First-principles data

InGaZnO4 (space group P2/m, no. 10), substitutional W on the In site adjacent to substitutional Mg on the Zn site, Ga and Zn ordered in rows, charge +1, spin 1, on the In site with 6 O at a mean 2.19 Å, about C1 symmetry, nucleus: In with 6 O at 2.14 to 2.24 Å, 3.34 Å from the atom with the most spin, mean of 2 alike by DFT-HSE06 (remark: sensitive to the k-mesh) -> e²Qq/h of ¹¹⁵In 155 MHz, asymmetry parameter η 0.59, Voronoi atomic spin population ρ 0.018 electrons, s contribution to the site's PAW-sphere spin magnetisation 0.017 electrons, p-projected spin magnetization within the atom's PAW sphere 0.005 electrons, integrated d spin density inside the atomic PAW sphere 0.001 electrons
amorphous In-Ga-Zn oxide (In:Ga:Zn = 10:1:1), O atom (bonded to 2 In, 1 Ga and 1 Zn; 3.03 Å from the defect) at an O vacancy (charge 0; the missing O was bonded to 2 In and 1 Ga; nearest metals In at 1.7 Å, Ga at 1.8 Å, In at 2.6 Å, Zn at 3.7 Å and Ga at 3.8 Å) by DFT-r2SCAN (remark: not checked against measurements; a learned potential made the glass; with the core hole its sign may differ) -> initial-state O 1s core-level shift (CLS) from the mean O binding energy in the defect-free film 0.42 eV, initial-state ΔBE(O 1s) vs. the same atom without the defect -0.17 eV
gaseous YCp2(SH), name: bis(cyclopentadienyl)(sulfanyl)yttrium by binary-encounter-Bethe (BEB) theory on Hartree-Fock orbitals with an ωB97M-V threshold (remark: not checked against measurements) -> k_ion (Maxwellian electrons, k_BT = 2 eV) 1.5e-15 m³/s, k_ion (Maxwellian electrons, k_BT = 3 eV) 9.5e-15 m³/s, k_ion (Maxwellian electrons, k_BT = 5 eV) 5.1e-14 m³/s, k_ion (Maxwellian electrons, k_BT = 10 eV) 2.3e-13 m³/s
CoFe (space group Pm-3m), in shear on (112) along [-1-11], other stresses relaxed by DFT-PBEsol -> net magnetisation per cell of 2 atoms at 17.5% shear deformation 4.31 μB, net magnetisation per cell of 2 atoms at 19.2% shear deformation 4.28 μB, net magnetisation per cell of 2 atoms at 21% shear deformation 4.24 μB
H elimination from cyclo[CH2CH2CH2CHCH]* to cyclo[CH2CH2CHCHCH]* + H* on HfSi(210) with Si termination (axes b < c < a) by rev-vdW-DF2 -> d(C–H) at the transition state for the bond being cleaved 1.69 Å, magnitude of the imaginary frequency at the transition state in the rigid-slab approximation 810 1/cm, Bader charge on the adsorbate in the transition state (net) -0.91 e, zero-point vibrational energy correction to the forward reaction barrier -0.18 eV
wurtzite AlN, interstitial H adjacent to substitutional Zr on the Al site, charge -1, spin 1/2, about Cs symmetry, nucleus: N with 3 Al at 1.81 to 1.90 Å and 1 Zr at 2.09 Å, 2.09 Å from the atom with the most spin, mean of 2 alike by DFT-HSE06 -> p-projected spin magnetization within the atom's PAW sphere 0.011 electrons
Pd at the [001] Σ13 (510) symmetric tilt grain boundary in fcc Cu, Cu substitutional site, 1.9 Å off the boundary plane, 1 solute/0.98 nm² by DFT-r2SCAN (remark: this method missed its lab check) -> ΔE_seg (bulk Cu substitutional reference, negative = exothermic segregation) -0.08 eV
β-Si3N4(0001) surface terminated with 6.0 NH2 and 6.0 NH per nm², band of the C-H stretch of CH bonded to two C and Ru (5 modes per cell) at the reacting site after the step N-H* + RuCp2 → N-Ru(C5H5)* + CpH, lateral cell size 1.5 nm² by r2SCAN+rVV10 (remark: not checked against measurements; the product may have lower forms) -> IR intensity per cell with the field normal to the surface 4.7 km/mol